PBEsol predicts that Pt diffusion in bulk fcc Rh (remark: the same calculation in r2SCAN missed its lab check) has an E_m(Pt_Rh–V_Rh) of 2.05 eV.